At the r²SCAN level, a single Cl atom inserted into amorphous WSi2 (in one cell, at the most stable site, with nearby atoms W 2.40, W 2.47, Si 2.81 Å away) (remark: a most stable site has a host atom moved to another place, and a lower one may have been missed; a learned potential made the glass) shows a chlorine vibrational wavenumber in the fixed host (lowest of three modes) of 191 cm⁻¹, a Cl vibrational frequency (host atoms fixed, middle of three modes) of 261 cm⁻¹ and a highest of the three Cl vibrational frequencies with host atoms fixed of 304 cm⁻¹.
According to r²SCAN, a single Cl atom inserted into amorphous Ru50Ta50 (in one cell, at the highest saddle of the easiest endless path, with nearby atoms Ru 2.24, Ta 2.32, Ta 2.36, Ta 2.37, Ru 2.68, Ta 2.92 Å away) (remark: a learned potential made the glass; no mode is imaginary here, as the unstable one also moves the host) has a chlorine vibrational wavenumber in the fixed host (lowest of three modes) of 214 cm⁻¹, a Cl vibrational frequency (host atoms fixed, middle of three modes) of 367 cm⁻¹ and a highest of the three Cl vibrational frequencies with host atoms fixed of 416 cm⁻¹.
At the rev-vdW-DF2 level, Al-terminated Al3Ta(110) with subsurface interstitial Cl (1.4 Cl atoms/nm², most stable site 2.15 to 5 Å deep) (remark: metastable, as a structure with a displaced host atom lies over 1 eV lower) shows a ν_min(Cl) (lowest of 3 modes, fixed host) of 217 cm⁻¹, a middle of the three vibrational frequencies of Cl (host atoms fixed) of 293 cm⁻¹ and a highest of the three vibrational frequencies of Cl (host atoms fixed) of 384 cm⁻¹.
According to rev-vdW-DF2, Cl/Al3Sc(111) (Al–Sc-terminated surface) (1.1 Cl atoms/nm², most stable site) has a ν_min(Cl) (lowest of 3 modes, fixed host) of 40 cm⁻¹, a middle of the three vibrational frequencies of Cl (host atoms fixed) of 121 cm⁻¹ and a highest of the three vibrational frequencies of Cl (host atoms fixed) of 215 cm⁻¹.
According to r²SCAN, a single Cl atom inserted into amorphous Ti37Al27C36 (in one cell, at the most stable site, with nearby atoms Ti 2.45, Ti 2.48, Ti 2.57 Å away) (remark: a most stable site has a host atom moved to another place, and a lower one may have been missed; a learned potential made the glass) has a chlorine vibrational wavenumber in the fixed host (lowest of three modes) of 177 cm⁻¹, a Cl vibrational frequency (host atoms fixed, middle of three modes) of 238 cm⁻¹ and a highest of the three Cl vibrational frequencies with host atoms fixed of 249 cm⁻¹.
At the r²SCAN level, a single Cl atom inserted into amorphous WN (in one cell, at the highest saddle of the easiest endless path, with nearby atoms W 2.18, N 2.28, W 2.41, W 2.68 Å away) (remark: a learned potential made the glass; no mode is imaginary here, as the unstable one also moves the host) shows a chlorine vibrational wavenumber in the fixed host (lowest of three modes) of 147 cm⁻¹, a Cl vibrational frequency (host atoms fixed, middle of three modes) of 292 cm⁻¹ and a highest of the three Cl vibrational frequencies with host atoms fixed of 519 cm⁻¹.
According to rev-vdW-DF2, Al/Ir-terminated IrAl(110) with Cl in a subsurface interstitial position (2.0 Cl atoms/nm², most stable site 2.15 to 4.3 Å deep) (remark: a whole plane shifted sideways, so it may depend on the slab's size) has a ν_min(Cl) (lowest of 3 modes, fixed host) of 321 cm⁻¹, a middle of the three vibrational frequencies of Cl (host atoms fixed) of 323 cm⁻¹ and a highest of the three vibrational frequencies of Cl (host atoms fixed) of 465 cm⁻¹.